{"compound": "Al2Cl5F", "space_group": "I4/mmm, No. 139", "method": "SevenNet-l3i5 (machine-learned potential)", "G_VRH [GPa]": 32.97, "aggregate Young's modulus Y (VRH) [GPa]": 82.78, "ω_max(Γ) of the simulation cell [cm^-1]": 460.3, "ν_H": 0.256, "polycrystalline longitudinal sound velocity [km/s]": 6.699, "isotropic aggregate V_S [km/s]": 3.839}
{"compound": "ordered Ga0.8Al0.2As0.3P0.1Sb0.6", "space_group": "P1, No. 1", "method": "PET-MAD-S 1.6+D3(BJ) (machine-learned potential)", "G_VRH [GPa]": 35.29, "aggregate Young's modulus Y (VRH) [GPa]": 88.24, "ω_max(Γ) of the simulation cell [cm^-1]": 375.4, "alloy formation enthalpy from the Cm parent compounds Ga4AlAs2Sb3 and Ga4AlP2Sb3 [meV atom⁻¹]": -1.426}